[TASK] O-vacancy defect near the interface of an amorphous Al₂O₃ film on amorphous SiO₂, 5.2 Å deep in a-Al₂O₃, measured from interface 1 (remark: one site in one model; includes a wider rearrangement of the stack; the carrier is trapped on other atoms nearby; the same calculation in HSE06 missed its lab check): thermodynamic transition level ε(0/-2) relative to the valence band maximum of amorphous Al₂O₃ = 4.78 eV